rhombohedral Bi2MnTe4 (manganese bismuth telluride) (space group R-3m) by r²SCAN+rVV10 → quadrupole coupling size (Mn) 3.09 MHz, highest NQR line (Mn) 0.926 MHz
CsCaICl2 (space group P4/mmm) by r²SCAN+rVV10 → nearest neighbours (Ca–Cl) 2.70 Å, nearest neighbours (Ca–I) 3.07 Å, nearest neighbours (Cs–I) 3.82 Å
orthorhombic Mg8Au3Bi2 (space group Cmmm) by r²SCAN → resistivity times mean free path along worst axis 37.7 ×10⁻¹⁶ Ω m²
monoclinic YBi3Te6 (space group P21/m) by r²SCAN+rVV10 shifted to the HSE06 gap → calculated onset above band gap 0.18 eV, onset of direct absorption at 10 per μm 1.70 eV, direct absorption at 589 nm 43 per μm, efficiency of an ideal solar cell 0.5 μm thick by direct absorption 26.3 %
hexagonal Zr6FeAs2 (space group P-62m) by r²SCAN → volume 19.6 Å³ per atom
tetragonal Pd2PtAl3 (space group P4/mmm) by r²SCAN → energy of formation -0.93 eV per atom
monoclinic SrCuIrO5 (space group C2/c) by r²SCAN → net moment 0.00 μB per atom
monoclinic La4BiSb2N2 (space group C2/m) by r²SCAN+rVV10 → states at the Fermi level per eV per atom of its element (N 2p) 0.020
tetragonal Sr2MgCu3Ga4 (space group P-4m2) by r²SCAN → field gradient Vzz (Sr) 2.86 ×10²¹ V/m², field gradient's asymmetry (Sr) 0.16, quadrupole coupling size (Sr) 21.1 MHz, highest NQR line (Sr) 3.51 MHz, field gradient Vzz (Mg) -0.58 ×10²¹ V/m², field gradient's asymmetry (Mg) 0.00
rhombohedral Ba2CaPt7Al2 (space group R-3m) by r²SCAN → interband ε2 (0.5 eV) 72, interband ε2 (0.75 eV) 49, interband ε2 (1 eV) 36, interband ε2 (1.25 eV) 34, interband ε2 (1.5 eV) 28, interband ε2 (2 eV) 17
orthorhombic ScHfZr14 (space group Amm2) by r²SCAN → nearest neighbours (Sc–Zr) 3.04 Å, nearest neighbours (Zr–Zr) 3.04 Å, nearest neighbours (Hf–Zr) 3.07 Å
monoclinic Sr8V6O19 (space group C2) by r²SCAN+U shifted to the HSE06 gap → calculated onset above band gap 0.60 eV, onset of direct absorption at 10 per μm 1.92 eV, efficiency of an ideal solar cell 0.5 μm thick by direct absorption 15.8 %